crystal & symmetry & case & theory & remark & result & expt. \\
\hline
hafnium tungsten vanadium oxide HfWV$_{2}$O$_{8}$ & Cmmm & spins antiparallel between neighbouring (010) planes & DFT (LDA) & - & density of electronic states g(E) within roughly 0.4 eV on either side of the Fermi level 0.584 states/eV per atom; highest spin magnetic moment among all atomic sites 1.498 Bohr magnetons & - \\
La3 N3 O4 Ta2 & I$\bar{4}$m2 & -2.25% uniaxial strain parallel to [110] & DFT-PBEsol & - & density of electronic states g(E) within roughly 0.4 eV on either side of the Fermi level 0.255 states/eV per atom; ΔE vs. the undeformed cell 4.404 meV/atom; uniaxial stress σ (positive in tension) -4.445 GPa & - \\
Ru4RhCoAl6 & P4mm & +0.75% biaxial strain in the (001) plane & DFT-PBE & - & density of electronic states g(E) within roughly 0.4 eV on either side of the Fermi level 0.549 states/eV per atom; ΔE vs. the undeformed cell 1.792 meV/atom; ⟨σ$_{∥}$⟩ (tension positive) 2.600 GPa & - \\
HfCd$_{2}$ intermetallic & P6$_{3}$/mmc & - & optB88-vdW & - & density of electronic states g(E) within roughly 0.4 eV on either side of the Fermi level 0.997 states/eV per atom & - \\
Co6 Ge3 Si3 Zr1 & P$\bar{6}$m2 & -1% isotropic strain within the (0001) plane & DFT-PBEsol & - & density of electronic states g(E) within roughly 0.4 eV on either side of the Fermi level 0.674 states/eV per atom; ΔE vs. the undeformed cell 3.055 meV/atom; ⟨σ$_{∥}$⟩ (tension positive) -4.131 GPa & - \\
Ti3C2Si & P63/mmc & +0.8% biaxial strain in the (0001) plane & DFT-r2SCAN & - & density of electronic states g(E) within roughly 0.4 eV on either side of the Fermi level 0.295 states/eV per atom & - \\
Ba1 Cu3 H2 O10 V2 & C2/m & +2% isotropic strain within the (010) plane & DFT-r2SCAN & - & density of electronic states g(E) within roughly 0.4 eV on either side of the Fermi level 0.382 states/eV per atom & - \\
hafnium tantalum nitride HfTa$_{5}$N$_{6}$ & P$\bar{3}$1m & - & DFT (LDA) & - & density of electronic states g(E) within roughly 0.4 eV on either side of the Fermi level 0.298 states/eV per atom & - \\
niobium titanium tantalum oxide Nb$_{2}$TiTaO$_{8}$ & Cm & - & DFT (LDA) & - & density of electronic states g(E) within roughly 0.4 eV on either side of the Fermi level 0.234 states/eV per atom & - \\
ordered LiFeP$_{0.5}$As$_{0.5}$ & P4mm & spins antiparallel between neighbouring (100) planes & DFT-PBEsol & - & density of electronic states g(E) within roughly 0.4 eV on either side of the Fermi level 0.556 states/eV per atom; highest spin magnetic moment among all atomic sites 0.001 Bohr magnetons & - \\
magnesium manganese sulfide MgMn$_{2}$S$_{4}$ & Fd$\bar{3}$m & -4.5% uniaxial strain parallel to [110] & DFT-PBE & - & density of electronic states g(E) within roughly 0.4 eV on either side of the Fermi level 0.590 states/eV per atom; spin polarization near the Fermi level -78.93 %; highest spin magnetic moment among all atomic sites 1.976 Bohr magnetons & - \\
MnPd intermetallic & P4/mmm & - & LAK & doubtful: it relaxed to a cell whose proportions differ from the given one's by over 8% & density of electronic states g(E) within roughly 0.4 eV on either side of the Fermi level 0.318 states/eV per atom; highest spin magnetic moment among all atomic sites 4.233 Bohr magnetons & MnPd (CuAuI type, P4/mmm): ordered moment 4.4 μB (for Mn, 298 K, neutron diffraction) \\